Computed values

Q: What does DFT (LDA) give for hexagonal W<sub>2</sub>VN<sub>3</sub> [P-62c] (remark: doubtful: the cell and its end members may not have kept one structure)?
A: The alloy formation enthalpy from the P-6m2 parent compounds WN and VN is -86.59 meV/atom.

Task: estimate the PET-OMAD-S (machine-learned potential) result for hexagonal WVN<sub>2</sub> [P-62m] (remark: doubtful: the cell and its end members may not have kept one structure).
Answer: alloy formation enthalpy from the P-6m2 parent compounds WN and VN -111.5 meV/atom